DFT results

r²SCAN on r²SCAN+rVV10 geometries predicts that a surface Zn atom (bonded to 3 O, and to I of the adsorbate; 0.9 Å below the adsorbate-free surface's top heavy atom; one of 3 alike) beside reacted SiH2I2 (split into H2ISi (on O) and I (on Zn)) on pristine am-InGaZnO4 surface (surface concentration Γ = 0.86 nm⁻²) (remark: one small patch, and a learned potential made the glass; other products may be lower) has a net Bader charge of the zinc atom in the ground state of 1.24 e, a Bader charge of Zn with the core hole (hole charge included) of 1.79 e and a highest minus lowest initial-state Zn 2p3/2 core-level shift (CLS) among like atoms of 0.06 eV.

DFT (r2SCAN) gives the zinc vacancy neighboring a fluorine atom occupying an oxygen lattice site in zincite (ZnO) (charge -1, atom: Zn with 3 O at 1.93 to 1.95 Å and 1 F at 2.04 Å, 2.0 Å from the defect) a net Bader charge on Zn in the ground state of 1.30 e and a defect-induced change in the Bader charge on zinc of 0.03 e.